one Pt_Ti substitutional defect at 4.2 Å depth under the TiN(100) surface
functional: rev-vdW-DF2
Pt height above the topmost atoms of the clean surface: -4.42 angstrom
deviation of the platinum atom from the regular lattice position: 0.18 angstrom
nearest-neighbor Pt–N distance: 2.13 angstrom
nearest-neighbor Pt–Ti distance: 2.90 angstrom
net Bader charge of Pt: 0.41 e
maximum host-atom displacement Δr_max: 0.31 angstrom